zincblende zinc telluride, interstitial nickel / r2SCAN+rVV10 / Bader charge on Ni for defect charge state q = +1 0.18 e / Bader charge on Ni for defect charge state q = 0 -0.05 e
bixbyite yttria, nitrogen replacing oxygen, charge +2, spin 1/2, about C1 symmetry, nucleus: N with 1 O at 1.38 Å and 3 Y at 2.30 to 2.58 Å, part of the defect and with the most spin / r2SCAN on HSE06 geometries (remark: in a test radical the isotropic part was over 25% off the all-electron value) / isotropic ¹⁴N hfcc 43.0 MHz / ¹⁴N anisotropic hyperfine constant b (A∥ = a + 2b) 35.0 MHz
β-phase Si3N4(0001) with surface group densities of 6.0 nm⁻² (NH2) and 6.0 nm⁻² (NH), reaction N-MoCl4* + NH3 + NH3 → N-MoCl3(NH2)* + NH3·HCl (co-reactant's ligand exchange; following N-H* + MoCl5 → N-MoCl4* + HCl; the grafted Mo is bonded to one N of the surface; one surface proton has also moved), periodic surface cell, 1.50 nm² / rev-vdW-DF2//r2SCAN+rVV10 (remark: not checked against measurements) / energy of co-adsorbing both molecules ahead of reaction (negative when bound) -1.20 eV / reaction energy ΔE, separated reactants → adsorbed products (before desorption) -0.64 eV
CH2CHCHCH2 adsorbate on Rh(111) / rev-vdW-DF2 (remark: this method missed its lab check on binding energies) / harmonic ΔG_ads at 200 °C, 10 Pa -0.95 eV / harmonic ΔG_ads at 300 °C, 10 Pa -0.68 eV / harmonic ΔG_ads at 400 °C, 10 Pa -0.40 eV
methylated amorphous SiO2 (a model of SiOCH), with 2.8 Si-CH3 and 1.4 OH per nm², reaction Ru(PhEt)(Et-chd) → Ru(PhEt)* + Et-chd (Ru(PhEt)(Et-chd) = (1-ethyl-1,4-cyclohexadiene)(ethylbenzene)ruthenium) at a full inhibitor layer of (dimethylamino)trimethylsilane (bound by SiMe3(NMe2) + H* → SiC3H9* + C2H7N; 0.7 per nm²), 1.45 nm² cell, gas at 10 Pa / transition-state theory on optB88-vdW//r2SCAN+rVV10 (remark: not checked against measurements; crowded by its periodic images; no saddle was found; one patch of a glass that a learned potential made; the products lie above the transition state; the slab may have a lower form; with estimated vibrations) / log₁₀ of the net reaction rate per surface site (s⁻¹) at 150 °C, side reactions ignored -36.0 / log₁₀ of the net reaction rate per surface site (s⁻¹) at 250 °C, side reactions ignored -29.1 / log₁₀ of the net reaction rate per surface site (s⁻¹) at 350 °C, side reactions ignored -24.4
gaseous AlMe2(CH2tBu), name: dimethyl(neopentyl)aluminium / PBE0-D3(BJ)//ωB97X-D3(BJ) / VIE 8.83 eV / IE_ad 7.98 eV
the gas-phase dissociation SiEtCl2 → SiEtCl + Cl / ωB97M-V//ωB97X-D3(BJ) (remark: not checked against measurements) / bond dissociation energy (BDE) at 0 K 3.28 eV
NH3 adsorbed on the Si-terminated C54 TiSi2(111) surface / optB88-vdW//rev-vdW-DF2 (remark: the same calculation in rev-vdW-DF2 missed its lab check on binding energies) / harmonic ΔG_ads at 200 °C, 10 Pa 0.50 eV / harmonic ΔG_ads at 300 °C, 10 Pa 0.73 eV / harmonic ΔG_ads at 400 °C, 10 Pa 0.95 eV
gas-phase reaction Ni(acac)2 → Ni(acac) + acac, acac: acetylacetonato / r2SCAN-D4//PBE0-D3(BJ) (remark: not checked against measurements; a ground state's spin is unsure; the program warned about an electronic state) / bond dissociation energy at 298 K (as an enthalpy) 395.8 kJ/mol
AlAs4In3 [#215], sulfur replacing arsenic, ordered alloy, elemental reference states for all atomic chemical potentials / HSE06 (remark: not checked against measurements) / formation energy (EF = Eg/2) -0.74 eV / favoured charge state with the Fermi energy at the middle of the band gap 1 e / defect formation energy at the valence band maximum (q = +1) -1.26 eV
the aqueous cleavage of the Si-C bond of SiF3-CH(SiH3)2 (a cluster model of SiC or SiCO) by HF2⁻, 3 further explicit waters, etchant at 1 mol/L, associative path / r2SCAN-D4/SMD//B3LYP-D4 (remark: this method missed its lab check) / product-complex free energy at 25 °C, referenced to the free reactants -120.2 kJ/mol
monoclinic ZrO2 of space group P21/c doped with La (12.5% of cation sites) and Si (6.25% of cation sites), compensated by vacancies on 3.12% of O sites, unstressed, disorder represented by a single Zr26La4Si2O62 quasirandom cell / PBEsol (remark: not checked against measurements; the polar phase is strongly distorted) / total energy relative to the ferroelectric orthorhombic phase (Pca21) 1.3 meV per formula unit
isolated system of one neutral helium atom and one neutral sodium atom, most stable electronic state found, E = 0 for the dissociated atoms / scalar-relativistic r2SCAN (remark: not checked against measurements) / interaction energy at a separation of 0.6 Å 55.86 eV / interaction energy at a separation of 0.7 Å 37.53 eV / interaction energy at a separation of 0.8 Å 24.66 eV / interaction energy at a separation of 0.9 Å 16.01 eV / interaction energy at a separation of 1 Å 10.36 eV / interaction energy at a separation of 1.1 Å 6.719 eV
bond-breaking step that turns adsorbed CH3CH into adsorbed CH3C plus hydrogen adatom on N/Ti-terminated TiN(100) / r2SCAN+rVV10//rev-vdW-DF2 (remark: not checked against measurements) / ΔEr (each adsorbed species calculated separately) 0.69 eV
La-doped rutile TiO2 with 2 La replacing Ti and 1 O vacancy per 8 formula units, -2% biaxially strained (110) film, most favorable arrangement found, P1 structure, a ≤ b in the ideal rutile setting / LDA (remark: the same calculation in r2SCAN+rVV10 missed its lab check; the rutile cell is probably only metastable; the rutile cell is partly reconstructed; for one orientation of the dopants; r2SCAN+rVV10 missed a lab check of how strain shifts anatase's soft mode; undoped rutile TiO2 comes out much too soft) / soft-mode frequency along the a axis 226 cm-1 / polar soft-mode frequency ωSM along b 226 cm-1 / soft-mode frequency (E ∥ c) 122 cm-1 / soft-mode share of the a-axis lattice permittivity 0.08 / soft-mode dielectric strength normalised to the sum over all polar phonons (E ∥ b) 0.08 / soft-mode dielectric strength normalised to the sum over all polar phonons (E ∥ c) 0.15
gas-phase reaction Sn(nacnac)2 → Sn(nacnac) + nacnac, nacnac: N,N'-dimethyl-2,4-pentanediiminato / ωB97M(2)//PBE0-D3(BJ) (remark: not checked against measurements) / bond dissociation energy at 298 K (as an enthalpy) 307.7 kJ/mol